Computed values

1. Cl2HfI4Rb2 in C2/m, No. 12, under uniaxial strain of +0.5% in the [100] direction: DFT-PBEsol calculated direct band gap 2.312 eV
2. cubic spinel CdIn2O4, under uniaxial strain of +0.5% in the [001] direction: BLYP calculated direct band gap 1.213 eV
3. CaF6Pd in Fm-3m, No. 225: hybrid DFT (HSE06) calculated direct band gap 4.485 eV, Voigt–Reuss–Hill shear modulus 22.95 GPa, Hill Young's modulus EH 60.89 GPa, elastic modulus C11 145.8 GPa, elastic modulus C12 14.78 GPa, elastic modulus C44 9.28 GPa
4. LaNbO6PbZn in R3, No. 146: MGGAC calculated direct band gap 3.495 eV
5. ordered Cs0.5Li0.5CuBr2 in I222, No. 23, under uniaxial strain of -1% in the [100] direction: DFT (LDA) calculated direct band gap 2.669 eV
6. Ga2B4As3Bi3 in P3m1: ωB97X calculated direct band gap 4.548 eV
7. Br2Pb2S in R-3m, No. 166: DFT (LDA) calculated direct band gap 1.285 eV
8. ordered Ga0.5Al0.5N in I-42d, No. 122, (100) biaxial strain, ε = +0.8%: hybrid DFT (HSE06) calculated direct band gap 4.165 eV
9. ordered Mg0.75Cd0.25S in P-43m, No. 215, under uniaxial strain of -1.5% in the [001] direction: GLLB-SC calculated direct band gap 4.782 eV
10. AuCa2Sb in Fm-3m, No. 225: PBE0 calculated direct band gap 1.194 eV
11. P2Se in P21/m, No. 11, (001) biaxial strain, ε = -1.5%: HSE06+D3(BJ) calculated direct band gap 0.876 eV, E_strained − E_unstrained 4.840 meV/atom, average in-plane normal stress (+ tensile, − compressive) -2.626 GPa
12. CaGeO6Se in P312, No. 149: HISS+SOC calculated direct band gap 6.626 eV, Voigt–Reuss–Hill shear modulus 74.86 GPa, Hill Young's modulus EH 190.2 GPa, elastic modulus C11 342.0 GPa, elastic modulus C12 136.2 GPa, elastic modulus C13 60.68 GPa